Calculated properties

LDA predicts that a (010) slab of zirconium titanium tungsten nitride ZrTi2WN2 (space group Amm2, #38) (film thickness 6.9 Å) has an electron work function of 3.27 eV.